Within DFT-PBE, URu₃B₂ (uranium ruthenium boride) (P6/mmm) is found to have an energy of formation of -0.45 eV per atom.
Cs₃Zn₄Sb₅O₁₈ (P1̄) was studied in r²SCAN+rVV10, where its energy of formation equals -1.69 eV per atom.
ZnRh2Se4 (Fd-3m) was studied in hybrid DFT (HSE06), where its bulk modulus in HSE06 equals 96 GPa, its shear modulus in HSE06 equals 42 GPa and its Young's modulus in HSE06 equals 110 GPa.
Within an optimally tuned hybrid with spin-orbit coupling, Cs2CaSnBr6 (Fm-3m) is found to have a calculated band gap of 5.08 eV.
Cs₂LiP (cesium lithium phosphide) (P6₃/mmc) was studied in hybrid DFT (HSE06), where its calculated band gap equals 0.89 eV.
Pd₅ZnSe (palladium zinc selenide) (P4/mmm) was studied in DFT (r2SCAN), where its energy of formation equals -0.34 eV per atom.
YBi₂O₄I (P4/mmm) was studied in r²SCAN+rVV10, where its shear modulus equals 45 GPa and its Young's modulus equals 112 GPa.
Nd5Fe4Ni15B6 (P6/mmm) was studied in DFT (r2SCAN) (remark: 4f moments left out; the magnetic order is undecided), where its net moment equals 0.00 μB per atom.
Within DFT (r2SCAN), intermetallic Ti₂Ni₂Sn (P4₂/mnm) is found to have a bulk modulus of 158 GPa.
Within DFT-PBE, Lu₇Ru₂Te₂ (lutetium ruthenium telluride) (Imm2) is found to have an energy of formation of -0.67 eV per atom.
Within hybrid DFT (HSE06), Na₂S₂O₇ (P1) is found to have an energy of formation of -1.66 eV per atom. As measured, Na2S2O7 (P-1) has a formation enthalpy of -1925.1 kJ/mol (298 K).
intermetallic TmMgGa (P6̄2m) was studied in DFT-PBE, where its energy of formation equals -0.47 eV per atom.
KMnBr3 (Pnma) was studied in r²SCAN+U+rVV10, where its largest atomic moment equals 4.54 μB, its magnetisation equals 0.00 T and its lead of parallel spins over the best other order equals -26 meV per magnetic atom.
Ra₂LaPaO₆ (radium lanthanum protactinium oxide) (C2/m) was studied in DFT (r2SCAN), where its energy of formation equals -3.51 eV per atom.
NbCoP (niobium cobalt phosphide) (Pnma) was studied in DFT (r2SCAN), where its largest atomic moment equals 0.74 μB, its magnetisation equals 0.23 T, its size of the spin polarisation at Fermi level equals 17 % and its lead of parallel spins over the best other order equals 20 meV per magnetic atom.
intermetallic ScCoSn (Pnma) was studied in DFT (r2SCAN), where its energy of formation equals -0.45 eV per atom.